Computed values

[r2SCAN] tetragonal Ti2CrAg in P4/mmm: shear modulus = 48.5 GPa, Young's modulus = 127 GPa, Poisson ratio = 0.31, density = 6.60 g/cm³, hydrostatic bulk modulus = 108 GPa, universal anisotropy index = 2.0
[r2SCAN] rhombohedral La2MgNbO6 in R-3: shear modulus = 72.1 GPa, Young's modulus = 188 GPa, Poisson ratio = 0.30, density = 6.40 g/cm³, hydrostatic bulk modulus = 159 GPa, universal anisotropy index = 0.26
[r2SCAN+rVV10] monoclinic C4H14O6P2Sn in P21/c: shear modulus = 8.9 GPa, Young's modulus = 21.8 GPa, Poisson ratio = 0.23, density = 2.18 g/cm³, hydrostatic bulk modulus = 11.6 GPa, universal anisotropy index = 1.5
[r2SCAN+rVV10] triclinic C9H7FO2S in P-1: shear modulus = 5.0 GPa, Young's modulus = 13.4 GPa, Poisson ratio = 0.33, density = 1.61 g/cm³, hydrostatic bulk modulus = 12.4 GPa, universal anisotropy index = 6.6
[r2SCAN] rhombohedral Cu2CoTi3S8 in R-3m: shear modulus = 38.6 GPa, Young's modulus = 103 GPa, Poisson ratio = 0.33, density = 4.03 g/cm³, hydrostatic bulk modulus = 100 GPa, universal anisotropy index = 0.22
[r2SCAN] Sc5Sb2 in Cmcm: shear modulus = 43.9 GPa, Young's modulus = 110 GPa, Poisson ratio = 0.25, density = 4.73 g/cm³, hydrostatic bulk modulus = 72.2 GPa, universal anisotropy index = 0.49
[r2SCAN] tetragonal CoZn3 in I4/mmm: shear modulus = 57.3 GPa, Young's modulus = 149 GPa, Poisson ratio = 0.30, density = 8.37 g/cm³, hydrostatic bulk modulus = 126 GPa, universal anisotropy index = 1.7
[r2SCAN+rVV10] hexagonal BaAs in P-62m: shear modulus = 18.1 GPa, Young's modulus = 46.9 GPa, Poisson ratio = 0.29, density = 4.93 g/cm³, hydrostatic bulk modulus = 37.9 GPa, universal anisotropy index = 0.24